Calculated properties

crystal  functional  ionization potential (IP) [eV]
(103) Magnéli phase O₁₁V₆ surface  r²SCAN+U+rVV10  5.53